When gaseous Ru(NH2)(hfac)(CO)2 (name: amidodicarbonyl(hexafluoroacetylacetonato)ruthenium) is calculated with ωB97M-V//ωB97X-D3(BJ), the Ru 4d weight in the hole orbital created by vertical ionization is 40 %, the N 2p weight in the hole orbital created by vertical ionization is 31 %, the O 2p weight in the hole orbital created by vertical ionization is 13 %, the C 2p weight in the hole orbital created by vertical ionization is 10 % and the root-mean-square orbital radius r_rms of the electron removed by vertical ionization is 1.9 angstrom.